With B2GP-PLYP-D3(BJ)//ωB97X-D3(BJ), we obtain for dissociative electron attachment to gas-phase FeOBr2 yielding Br⁻ and FeOBr (remark: not checked against measurements; the double hybrid and the other functionals disagree; spin-contaminated) a thermodynamic energy threshold E_thr at 0 K of -2.47 eV.
Calculations on the gas-phase dissociation SnF4(AsH3) → SnF3(AsH3) + F with ωB97M-V//ωB97X-D3(BJ) (remark: not checked against measurements) yield a bond dissociation energy at 0 K of 4.62 eV.
With LAK ΔSCF on r²SCAN geometries, we obtain for a metal with a share of the trapped electrons at interstitial H (charge -1; with two electrons trapped on metals) in amorphous indium gallium oxide with an atomic In:Ga ratio of 3:1 (remark: not checked against measurements; a learned potential made the glass; without the cell's charged background, about 0.2 eV higher per unit of positive charge; most sites may ionize in a larger cell; some sites aren't minima in HSE06; some sites include a lasting rearrangement of the glass; most sites are probably less stable than at charge +1) a mean shift in In 3d core-electron binding energy (ΔCEBE) across 25 sites where the atom is indium, measured from that element's average in the defect-free film of -0.51 eV, an In 3d CLS (min. of 25 In sites, site BE minus average In BE in the defect-free film) of -1.01 eV, an In 3d core-level binding energy shift relative to the In average in the defect-free film (maximum over 25 sites where the atom is In) of -0.08 eV, an In 3d core-level shift (CLS) averaged over the 5 sites with 3 O as bonded neighbours and referenced to the mean In binding energy in the defect-free film of -0.50 eV, an In 3d core-level shift (CLS) averaged over the 13 sites with 4 O as bonded neighbours and referenced to the mean In binding energy in the defect-free film of -0.45 eV and an In 3d core-level shift (CLS) averaged over the 7 sites with 5 O as bonded neighbours and referenced to the mean In binding energy in the defect-free film of -0.63 eV.
Calculations on gaseous GaMe(OH2) (name: aqua(methyl)gallium) with r²SCAN-D4//ωB97X-D3(BJ) (remark: not checked against measurements; more diffuse functions might bind the anion more; the ion is at best metastable) yield a vertical electron detachment energy of the weakly bound anionic fragment complex of 0.44 eV.
Calculations on gaseous SeO2F2 (name: difluorodioxoselenium) with ωB97X-D3(BJ) yield a vibrational zero-point energy of 0.329 eV, a lowest harmonic wavenumber ν̃_min of 279 1/cm and a highest vibrational frequency in the harmonic approximation of 1126 1/cm.
Calculations on L21 Ru2NbAl (DFT-r2SCAN optimised crystal structure) with r²SCAN + SOC + Boltzmann transport with a constant mean free path (remark: the same calculation in r2SCAN missed its lab check; its Fermi surface is small, so slight doping could change this greatly; it has a gap, or nearly one, in some functional, so may be no metal) yield a n_H(295 K) from the magnitude of the mean Hall coefficient of 0.314 ×10²² cm⁻³ and a Hall mobility per nm of mean free path at 295 K of 0.888 cm²/(V s).
Calculations on wz-ZnO with a cation-site Mg concentration of 66.7% ((0001) film, -2% biaxial strain, Mg32Zn16O48 SQS cell, homogeneous polarization switching via the h-BN-like structure) with LDA (remark: not checked against measurements) yield an activation barrier for ferroelectric switching of 272.2 meV per formula unit and an E_reversed − E_initial (dopants fixed in place) of -0.3 meV per formula unit.
With HSE06 on r²SCAN geometries, we obtain for Si (space group Fd-3m) ([11-2] shear on (111) at fixed hydrostatic p = 8 GPa, other σ_ij relaxed, σ and ε taken with respect to the unsheared state at p) (remark: not checked against measurements; a rough estimate, from a coarse k-mesh) a theoretical shear strength estimated at the r2SCAN peak-stress strain of 8.55 GPa.
Calculations on substitutional C on the O site in beta-Ga2O3 (on O bonded to 3 Ga at 1.91 Å on average, magnetization 1 μB per cell at charge +3 and 0 μB per cell at charge +2, not the lowest-energy form at charge +3) with r2SCAN (remark: it has rearranged away from the named sites; one charge is never the lowest (negative U); such energies were too low in their lab check) yield a vertical transition energy for radiative electron capture, initial charge state +3 of 0.86 eV.
With r²SCAN + T-matrix and Boltzmann transport, we obtain for substitutional Fe on the Al site in AlAs (q = -1, S = 4/2, without phonon–carrier scattering, n_def = 1×10²⁰ cm⁻³) (remark: this method missed its lab check on dopants that give free carriers; the defect's scattering is probably a little low; leaves out scattering by the defect's spin or reorientation) a lattice thermal conductivity at 300 K with defect scattering from force-constant changes only of 57.3 W/mK.
With DD-PBE0, we obtain for hydrogen interstitial in melt-quenched amorphous InGaZnO4 (270 K/ps) (remark: a learned potential made the glass; the activation energy is too high, to judge by measurements) a σ(E_m) for long-range migration from the deepest site, over samples, q = +1 of 0.14 eV.
With rev-vdW-DF2, we obtain for the band of the N-H stretch of hydrogen-bonded NH bonded to three Al (one mode per cell) at the reacting site after the step N-H* + SiMe3(NMe2) → N-SiMe3* + HNMe2 on saturated AlN(10-10) with one Al–NH2 bond per topmost Al and one N–H bond per topmost N (slab model with a cell area of 0.9 nm²) (remark: not checked against measurements; the product may have lower forms) a surface-normal component of the infrared intensity per cell of 26 km/mol.
With ωB97M-V/C-PCM//B3LYP-D4, we obtain for water attack on cluster-modeled Nb2O5 (NbO(OH)2-ONbO(OH)2) with Nb-O bond rupture in aqueous solution (extra explicit H2O: 3, medium: pure water, reaction: hydrolysis) (remark: this method missed its lab check; the metal has fewer neighbors than in many solids, so may react far more easily than its film; the metal may hold too few waters; ωB97M-V's barriers on metals are below measured ones; forms with a further bridge, which can be much lower, were left out) a Gibbs energy of activation at 25 °C taken as the largest increase from the reactants or any preceding minimum of 62.9 kJ/mol and a log10 k (Eyring, per bond, k in s⁻¹, 25 °C, pure water) of 1.8.
Calculations on the formation of surface-bound CH2CCHCHCHCHCC from adsorbed cyclo[CCCH2CCHCHCHCH] on the Si termination of PtSi(011) (lattice constants b < a < c) with rev-vdW-DF2 (remark: this method missed its lab check) yield an intrinsic activation energy of the surface step, from the adsorbed reactant of 0.55 eV.
Calculations on thermal atomic layer deposition of molybdenum on Mo(110) from molybdenum acetylacetonate (Mo(acac)3) and NH3 (doses: 10 Pa for 2 s then 100 Pa for 10 s, with 5 s purges, acac: acetylacetonate) with a mean-field microkinetic model on r²SCAN+rVV10//rev-vdW-DF2 (worse than guessing on published processes) (remark: this model missed its lab check; the precursor already loosens a ligand as it lands; the model has no sink for the precursor's carbon, so any that stays limits growth; no growth of Mo, with solid MoC favoured; that may be false, as this functional puts deposition too far uphill; not yet steady) yield a net Mo gain per ALD cycle at a substrate temperature of 100 °C of 0.00 atoms/nm².
With scalar-relativistic r²SCAN, we obtain for a pair of neutral Y and Rh atoms in vacuum (most stable electronic state found, E = 0 for the dissociated atoms) (remark: not checked against measurements) an interaction potential at an internuclear distance of 0.7 Å of 860.7 eV, an interaction potential at an internuclear distance of 0.8 Å of 518.4 eV, an interaction potential at an internuclear distance of 0.9 Å of 307.5 eV, an interaction potential at an internuclear distance of 1 Å of 182.8 eV, an interaction potential at an internuclear distance of 1.1 Å of 109.3 eV and an interaction potential at an internuclear distance of 1.2 Å of 65.05 eV.
With HSE06, we obtain for an O vacancy near the interface of amorphous HfO2 on amorphous Al2O3 (4.1 Å into the amorphous HfO2 from interface 2, at a site bonded to 3 Hf) (remark: one site in one model; the glass itself may hold the carrier; this method missed its lab check; includes rebonding) a vertical charge transition level above the VBM of amorphous HfO2 (charge 0 → +1) of 3.50 eV, a structural relaxation energy after vertical charging, q = 0 to q = +1 of 1.32 eV and a configuration coordinate displacement ΔQ for the +1/0 transition of 14.0 amu^½ Å.
Calculations on H interstitial in an amorphous HfO2 stack sandwiched between TiN(001) electrodes, with 5.2 more O atoms per nm² (6.1 Å from the outermost electrode plane at interface 1, in a-HfO2, 8.6×10¹³ cm⁻²) with HSE06 (remark: one site in one model; the charge is unsure) yield a stable charge state for E_F at the electrode Fermi level of 1 e.
With CCSD(T)//PBE0-D3(BJ), we obtain for the gas-phase reaction Zn(OMe)2 + NH3 → Zn(NH2)(OMe) + MeOH (remark: not checked against measurements) a ΔH(298 K) of reaction of 10.3 kJ/mol.
With scalar-relativistic Hartree-Fock, we obtain for a pair of neutral Li and Cl atoms in vacuum (lowest-lying state found, central collision (b = 0), energy in the centre-of-mass frame) (remark: not checked against measurements) a closest-approach distance at 1000 eV of 0.2304 angstrom and a closest-approach distance at 3000 eV of 0.1201 angstrom.
Calculations on (Zn, W)-codoped w-AlN with Zn on 12.5% and W on 4.17% of cation sites (stress-free, Al40Zn6W2N48 SQS supercell, one configuration, monodomain) with LDA (remark: not checked against measurements) yield a stiffness tensor element c11 of 356 GPa, a stiffness tensor element c12 of 141 GPa, a stiffness tensor element c13 of 115 GPa, a stiffness tensor element c33 of 312 GPa and a stiffness tensor element c44 of 98 GPa.
Calculations on Y/Ge co-doped Hf0.5Zr0.5O2 (6.25/3.12 cat.%, antipolar o-phase, Pbca) with 1.56% of its O sites vacant for charge balance (stress-free, Zr15Hf14Y2GeO63 SQS supercell, one configuration) with r²SCAN+rVV10 (remark: not checked against measurements) yield a shortest cell edge in the pseudocubic setting of 5.035 angstrom, a pseudocubic lattice parameter b_pc, with a_pc ≤ b_pc ≤ c_pc of 5.066 angstrom and a maximum pseudocubic lattice parameter of 5.245 angstrom.
Calculations on an O atom (bonded to 3 In and 1 Ga; 2.73 Å from the defect) at an O vacancy (charge +2; the missing O was bonded to 3 In and 1 Ga; nearest metals Ga at 2.0 Å, In at 2.3 Å, In at 2.5 Å, In at 2.7 Å and In at 3.3 Å) in amorphous indium gallium oxide with an atomic In:Ga ratio of 1:1 with LAK on r²SCAN geometries (remark: such values missed their lab check; a learned potential made the glass) yield an electric quadrupole coupling constant C_Q of the O-17 nucleus of -1.12 MHz.
Calculations on CC(O)CHC(CF3)O adsorbed on the Ru (0001) facet with r²SCAN+rVV10//rev-vdW-DF2 (remark: the same calculation in rev-vdW-DF2 missed its lab check) yield a formation energy ΔE_f with respect to gaseous CH4, H2O, HF and H2 of 7.52 eV.
Calculations on a free-standing (001) film of 10 cation layers cut from anatase (I41/amd) TiO2 (bare) with LDA on r²SCAN+rVV10 geometries (remark: not checked against measurements) yield a surface energy per unit area (mean of both faces) of 1.32 J m-2 and a vacuum-level difference ΔE_vac between the two sides (absolute value) of 0.01 eV.
With RPBE, we obtain for Pt_2 adsorbed on O-for-N substituted TiN(111) (the next N layer fully replaced by O) (unreacted on the surface) (remark: the same calculation in r2SCAN+rVV10 missed its lab check; rests on an intact structure that is metastable against reacting with the surface; the heaped form may be barely stable, or a saddle; an idealized termination) an energy of the heaped or upright form less the flat-lying form of -0.39 eV.
With DLPNO-CCSD(T)/CBS//B3LYP-D4 plus ωB97M-V/SMD solvation, we obtain for the aqueous cleavage of the Si-C bond of Si(OH)3-CH2NH2 (a cluster model of a low-k film, as made or after a plasma) by HF2⁻ (3 additional explicit H₂O, etchant at 1 mol L⁻¹, associative reaction path) (remark: this method missed its lab check) a Gibbs free energy of the reactant complex relative to the separated reactants at 25 °C of -16.0 kJ/mol, a relative Gibbs energy of TS1 (Si-F formation, 25 °C, separated reactants taken as zero) of 11.6 kJ/mol, a relative Gibbs energy of the intermediate adduct (25 °C, separated reactants taken as zero) of -7.3 kJ/mol, a free energy of the second transition state (Si–C bond breaking and hydrogen transfer) relative to the isolated reactants at 25 °C of 89.5 kJ/mol and a ΔG of the product complex vs. separated reactants (25 °C) of -125.3 kJ/mol.
Calculations on wz-AlN with a cation-site Gd concentration of 25% (stress-free, one Al36Gd12N48 SQS, homogeneous ferroelectric reversal along the path through the layered-hexagonal nonpolar reference) with PBEsol yield a c-axis spontaneous polarization, half the polarization change on switching of 113.0 μC/cm2.
With r²SCAN+rVV10, we obtain for Er-doped monoclinic Hf0.5Zr0.5O2 (P21/c) with Er on 6.25% of cation sites and charge-compensating vacancies on 1.56% of O sites (epitaxially strained to the (111) plane of the polar phase at 0% biaxial strain, in its own lowest-energy orientation, single Hf15Zr15Er2O63 SQS) (remark: the monoclinic phase is strongly distorted) an effective coordination number of O of 3.2 and an average first-shell bond length of O of 2.133 angstrom.
With PBEsol + transition-state theory with r²SCAN vibrations, we obtain for a missing Cu atom in CuAl (space group C2/m) (unit cell angle β = 125°) (remark: the same calculation in r2SCAN missed its lab check on diffusion in compounds; the path runs obliquely to this direction) a log10 of the defect diffusion coefficient along the c axis in cm²/s at 300 °C of -12.7.
Calculations on CH4 adsorbed on Si-terminated MnP-type RhSi(011) (axes b < a < c) with detailed balance with unit sticking on rev-vdW-DF2 (remark: this method missed its lab check on binding energies) yield a log10 of the rate constant for desorption in s⁻¹ at 200 °C of 11.3, a log10 of the rate constant for desorption in s⁻¹ at 300 °C of 11.4 and a log10 of the rate constant for desorption in s⁻¹ at 400 °C of 11.4.
Calculations on the Cl⁻ + MoO(NH2)⁺ ion-pair channel of gas-phase MoOCl(NH2) under electron impact with ωB97M-V//ωB97X-D3(BJ) (remark: not checked against measurements; a ground state's spin is unsure) yield a thermodynamic energy threshold E_thr at 0 K of 8.41 eV.